{"compound": "MgZnSSe", "space_group": "#25", "method": "PBEsol", "K0 [GPa]": 62}
{"compound": "B2 CuSc", "space_group": "Pm-3m", "method": "r2SCAN", "θD^el [K]": 368.3}